DFT results

Task: estimate the HSE06 on r2SCAN geometries result for a Zn atom (neighbours O at 1.91, 1.97, 2.04 and 2.12 Å; nearest metal Ga at 3.00 Å; 7.98 Å from the defect) at an O vacancy holding one H (charge 0; as H on metal; the missing O was bonded to 3 In and 1 Zn; nearest metals In at 2.1 Å, Zn at 2.3 Å, In at 2.5 Å, In at 2.8 Å and Ga at 3.0 Å) in a-InGaZnO4 (remark: a learned potential made the glass; this form is never the stable one in HSE06).
Answer: s-channel spin population in the atom's projector augmented-wave sphere 0.005 electrons, l = 1 projected spin population in the atom's PAW augmentation sphere 0.004 electrons and net spin of d character in the atom's projector augmented-wave sphere 0.001 electrons